Computed values

Ag3CuLa2Sn4 (P-4m2) was studied in DFT (LDA), where its D(E) averaged from about 0.4 eV below to about 0.4 eV above EF equals 0.375 states/eV per atom.

Within MS2, a neutral Ir-site vacancy in Ir2PtSc4 (R-3m) (28-atom supercell) is found to have a D(E) averaged from about 0.4 eV below to about 0.4 eV above EF of 0.536 states/eV per atom.

Substitutional As on the O site in a sheet of Cl4OOsTl (substitution level 1/4) was studied in DFT (LDA), where its D(E) averaged from about 0.4 eV below to about 0.4 eV above EF equals 0.519 states/eV per atom.

A neutral Ga-site vacancy (5-fold site) in Au4Ga3La2Sb (P-4m2) (30-atom supercell) was studied in DFT-HSE06, where its D(E) averaged from about 0.4 eV below to about 0.4 eV above EF equals 0.406 states/eV per atom.

NiBi2O6 (P42/mnm) was studied in DFT-PBEsol, where its D(E) averaged from about 0.4 eV below to about 0.4 eV above EF equals 0.400 states/eV per atom, its spin polarisation near the Fermi level equals 16.23 % and its maximum site-projected spin moment equals 0.349 Bohr magnetons.

Within DFT-HSE06, a neutral In-site vacancy in AuIn6Sr2 (P-3) (27-atom supercell) is found to have a D(E) averaged from about 0.4 eV below to about 0.4 eV above EF of 0.406 states/eV per atom.

A neutral Ni-site vacancy (11-fold site) in GeNi5Si (P4/mmm) (28-atom supercell) was studied in DFT-r2SCAN, where its D(E) averaged from about 0.4 eV below to about 0.4 eV above EF equals 0.441 states/eV per atom.

BaHf4S8 (R-3m) was studied in DFT-HSE06, where its D(E) averaged from about 0.4 eV below to about 0.4 eV above EF equals 0.289 states/eV per atom.

Substitutional Ag on the Mn site in Co3Fe3MnPt (P4mm) (substitution level 1/4) was studied in DFT-PBEsol (remark: not the ground state), where its D(E) averaged from about 0.4 eV below to about 0.4 eV above EF equals 1.240 states/eV per atom, its spin polarisation near the Fermi level equals -15.48 %, its total spin magnetic moment of the cell equals 58.92 Bohr magnetons and its maximum site-projected spin moment equals 3.022 Bohr magnetons.

Within DFT-PBEsol, a neutral Al-on-Hf antisite in Al3CoHf2 (P6_3/mmc) (36-atom supercell) is found to have a D(E) averaged from about 0.4 eV below to about 0.4 eV above EF of 0.800 states/eV per atom, a total spin magnetic moment of the cell of 0.000 Bohr magnetons and a maximum site-projected spin moment of 0.000 Bohr magnetons.

CoNi4Si10 (C2/m) was studied in mBEEF, where its D(E) averaged from about 0.4 eV below to about 0.4 eV above EF equals 0.211 states/eV per atom.

A15 BiNb3 was studied in DFT-r2SCAN, where its D(E) averaged from about 0.4 eV below to about 0.4 eV above EF equals 0.566 states/eV per atom.

A neutral Mg-on-Pd antisite in LaMg10Pd2 (P-1) (26-atom supercell) was studied in r²SCAN+SOC, where its D(E) averaged from about 0.4 eV below to about 0.4 eV above EF equals 0.485 states/eV per atom.

Within MS-PBEl, Ti substituting for Mo in V7Mo (R-3m) (1 in 4) is found to have a D(E) averaged from about 0.4 eV below to about 0.4 eV above EF of 1.508 states/eV per atom.

Ba6IrPt2 (R-3) was studied in HISS, where its D(E) averaged from about 0.4 eV below to about 0.4 eV above EF equals 0.548 states/eV per atom.

CHf3N3Zr3 (Cm) was studied in MS-B86bl, where its D(E) averaged from about 0.4 eV below to about 0.4 eV above EF equals 0.505 states/eV per atom.

A neutral Ta-on-Si antisite (site 3 of 4) in TaSi2C3 (Cm) (36-atom cell) was studied in r²SCAN+SOC, where its D(E) averaged from about 0.4 eV below to about 0.4 eV above EF equals 0.219 states/eV per atom.

A neutral Se-site vacancy (site 2 of 8) in Se8SnTaTi2 (P3m1) (36-atom supercell) was studied in r²SCAN+D3(BJ), where its D(E) averaged from about 0.4 eV below to about 0.4 eV above EF equals 0.353 states/eV per atom.

H substituting for N in MoN (P3m1) (1 in 18) was studied in DFT-HSE06, where its D(E) averaged from about 0.4 eV below to about 0.4 eV above EF equals 0.398 states/eV per atom.

Substitutional Li on the Ga site in GaTi2Zn (P4/mmm) (substitution level 1/8) was studied in r²SCAN+SOC, where its D(E) averaged from about 0.4 eV below to about 0.4 eV above EF equals 0.833 states/eV per atom.

PbO2 (plumbic oxide) (Pnma) was studied in MS-B86bl (remark: doubtful: the average over energy may be far from the value at the Fermi level itself, and can even change the other way), where its D(E) averaged from about 0.4 eV below to about 0.4 eV above EF equals 0.590 states/eV per atom.

Ru substituting for In in rock-salt InSe (Fm-3m) (1 in 16) was studied in DFT-PBEsol, where its D(E) averaged from about 0.4 eV below to about 0.4 eV above EF equals 0.386 states/eV per atom.

Within DFT (LDA), substitutional Se on the P site (6-fold site) in Mo2P3 (P-6m2) (substitution level 1/21) is found to have a D(E) averaged from about 0.4 eV below to about 0.4 eV above EF of 0.275 states/eV per atom.

Substitutional Ge on the Ga site in Fe3Ga2 (R-3m) (substitution level 1/14) was studied in DFT-r2SCAN, where its D(E) averaged from about 0.4 eV below to about 0.4 eV above EF equals 0.485 states/eV per atom, its spin polarisation near the Fermi level equals -41.95 %, its total spin magnetic moment of the cell equals 52.28 Bohr magnetons and its maximum site-projected spin moment equals 2.714 Bohr magnetons.

Pd substituting for Rh in NbRhPtCu (I-4m2) (1 in 8) was studied in DFT-PBEsol, where its D(E) averaged from about 0.4 eV below to about 0.4 eV above EF equals 0.425 states/eV per atom.

Within DFT (LDA), a neutral W-site vacancy (site 3 of 3) in N6VW5 (P-6m2) (48-atom supercell) is found to have a D(E) averaged from about 0.4 eV below to about 0.4 eV above EF of 0.402 states/eV per atom.

Within HISS, substitutional Sb on the Te site (next to 1 Ag and 3 Ga) in AgGaTe2 (silver gallium ditelluride) (R3m) (substitution level 1/14) is found to have a D(E) averaged from about 0.4 eV below to about 0.4 eV above EF of 0.168 states/eV per atom.

Within OFR2, Ga4PdSr2Zn3 (C222) is found to have a D(E) averaged from about 0.4 eV below to about 0.4 eV above EF of 0.411 states/eV per atom.

Substitutional Au on the Pt site in A15 PtTi3 (substitution level 1/8) was studied in DFT-PBEsol, where its D(E) averaged from about 0.4 eV below to about 0.4 eV above EF equals 1.184 states/eV per atom.

Mn substituting for Cu (site 1 of 3) in Co3AgCu3 (P63mc) (5.56% Mn) was studied in DFT-r2SCAN, where its D(E) averaged from about 0.4 eV below to about 0.4 eV above EF equals 0.508 states/eV per atom, its spin polarisation near the Fermi level equals -47.33 % and its maximum site-projected spin moment equals 3.714 Bohr magnetons.

Substitutional Cu on the Au site in Ag2AuSn (I-4m2) (substitution level 1/8) was studied in HSE12s, where its D(E) averaged from about 0.4 eV below to about 0.4 eV above EF equals 0.210 states/eV per atom.

Within DFT-PBEsol, substitutional Ta on the U site in UNCl (uranium nitride chloride) (P4/nmm) (substitution level 1/8) (remark: doubtful) is found to have a D(E) averaged from about 0.4 eV below to about 0.4 eV above EF of 1.513 states/eV per atom and a spin polarisation near the Fermi level of 91.38 %.